At the r²SCAN level, Os<sub>i</sub> diffusion in hafnium carbide (HfC) (Fm-3m) shows a Q<sub>Bader</sub>(Os), lowest-energy state of 0.10 e, a magnetic moment of Os in the lowest-energy state of 0 μ_B, a ΔV<sub>rel</sub> (ground state) of 26.7 Å^3, a shortest Os–C interatomic distance in the most stable configuration of 1.95 Å and a shortest Os–Hf interatomic distance in the most stable configuration of 2.23 Å.

At the r²SCAN level, Os migration by the vacancy mechanism in ZrN (Fm-3m) (on Zr's site, paired with a vacancy of Zr) (remark: a structure wasn't relaxed in its final electronic state) shows a net Bader charge of the Os atom in the transition state of -0.14 e, a m_Os at the TS of 0 μ_B, a relaxation volume at the saddle point of 4.9 Å^3 and a d<sub>min</sub>(Os-N) at the TS of 1.99 Å.

According to r²SCAN, Os<sub>i</sub> diffusion in tantalum silicide (TaSi<sub>2</sub>) (P6<sub>2</sub>22) has a Q<sub>Bader</sub>(Os), lowest-energy state of -3.12 e, a magnetic moment of Os in the lowest-energy state of 0 μ_B, a ΔV<sub>rel</sub> (ground state) of 23.5 Å^3, a shortest Os–Si interatomic distance in the most stable configuration of 2.22 Å and a shortest Os–Ta interatomic distance in the most stable configuration of 2.73 Å.

According to r²SCAN, Os on the Ru site in ruthenium silicide (RuSi) (Pm-3m) has a Bader charge on Os of -1.26 e, a μ(Os) of 0 μ_B, a defect relaxation volume of 0.6 Å^3, a closest Os-Si contact of 2.53 Å and a closest Os-Ru contact of 2.92 Å.

At the r²SCAN level, Os<sub>i</sub> diffusion in tantalum carbide (Ta<sub>2</sub>C) (P-3m1) shows a Q<sub>Bader</sub>(Os), lowest-energy state of -2.04 e, a magnetic moment of Os in the lowest-energy state of 0 μ_B, a ΔV<sub>rel</sub> (ground state) of 23.6 Å^3, a shortest Os–Ta interatomic distance in the most stable configuration of 2.42 Å and a shortest Os–C interatomic distance in the most stable configuration of 2.52 Å.